DFT results

## initially clean ZrN(100) with 1.2 nm⁻² of N replaced, each by 3 F, reaction N(surface) + 3 HF(g) → 3 F(surface) + NH3(g), simulation cell with a 0.84 nm² cross-section parallel to the surface
RPBE//r2SCAN+rVV10 results
remark: not checked against measurements
mean reaction energy (from zero up to this coverage): -3.74 eV

## rearranged form of hydroxylated tetragonal SrTiO3(001), SrO-ended, with OH that bridge two Sr and lattice OH, after replacing 0.8 OH per nm² by F, reaction OH(surface) + 1/2 F2(g) → F(surface) + 1/2 O2(g) + 1/2 H2(g), 1.21 nm² cell
r2SCAN+rVV10 results
remark: not checked against measurements
mean reaction energy (from zero up to this coverage): -1.13 eV

## F-covered Ag(111) at a coverage of 6.9 F atoms/nm², starting from the clean surface, reaction 1/2 F2(g) → F(surface), simulation cell with a 0.86 nm² cross-section parallel to the surface
r2SCAN+rVV10 results
remark: this method missed its lab check
mean reaction energy (from zero up to this coverage): -2.75 eV
mean reaction energy (from 4.6 per nm² up to this coverage): -2.49 eV

## initially bare rutile GeO2(110), after replacing 0.9 O per nm² by S, reaction O(surface) + H2S(g) → S(surface) + H2O(g), simulation cell with a 1.07 nm² cross-section parallel to the surface
HSE06//r2SCAN+rVV10 results
remark: not checked against measurements; sensitive to the slab's thickness
mean reaction energy (from zero up to this coverage): -0.04 eV

## initially bare Al(100), after adsorbing 0.8 Br per nm², reaction 1/2 Br2(g) → Br(surface), 1.27 nm² cell
r2SCAN+rVV10 results
remark: this method missed its lab check
mean reaction energy (from zero up to this coverage): -1.87 eV

## H-passivated Ge(110), one H per top Ge, with 8.8 nm⁻² O added by adsorption, reaction H2O(g) → O(surface) + H2(g), simulation cell with a 1.36 nm² cross-section parallel to the surface
HSE06//r2SCAN+rVV10 results
remark: r2SCAN+rVV10 missed its lab check on metals
mean reaction energy (from zero up to this coverage): -0.02 eV

## chlorine-modified β-Si3N4(10-10), obtained from the clean surface by replacing 2.3 N/nm² with 3 Cl apiece, reaction N(surface) + 3 HCl(g) → 3 Cl(surface) + NH3(g), simulation cell with a 1.32 nm² cross-section parallel to the surface
RPBE//r2SCAN+rVV10 results
remark: not checked against measurements; a rebuilt layer, which a real surface needn't reach
mean reaction energy (from zero up to this coverage): -4.17 eV
mean reaction energy (from 1.5 per nm² up to this coverage): -3.22 eV

## 4H-SiC(11-20), clean before adsorbing 29.8 F nm⁻², reaction 1/2 F2(g) → F(surface), simulation cell with a 1.07 nm² cross-section parallel to the surface
RPBE//r2SCAN+rVV10 results
remark: r2SCAN+rVV10 missed its lab check on metals; a rebuilt layer, which a real surface needn't reach
mean reaction energy (from zero up to this coverage): -3.50 eV
mean reaction energy (from 22.4 per nm² up to this coverage): -2.96 eV

## GaN(10-10) with one OH on each top Ga and one H on each top N, after 2.0 OH per nm² are replaced by Br, reaction OH(surface) + HBr(g) → Br(surface) + H2O(g), simulation cell with a 0.99 nm² cross-section parallel to the surface
rev-vdW-DF2//r2SCAN+rVV10 results
remark: not checked against measurements
mean reaction energy (from zero up to this coverage): -0.62 eV
mean reaction energy (from 1.0 per nm² up to this coverage): -0.59 eV

## F-covered Rh(111) at a coverage of 24.1 F atoms/nm², starting from the clean surface, reaction F(g) → F(surface), simulation cell with a 0.75 nm² cross-section parallel to the surface
r2SCAN+rVV10 results
remark: this method missed its lab check; a rebuilt layer, which a real surface needn't reach; r2SCAN+rVV10's magnetism here may be an artefact
mean reaction energy (from zero up to this coverage): -3.23 eV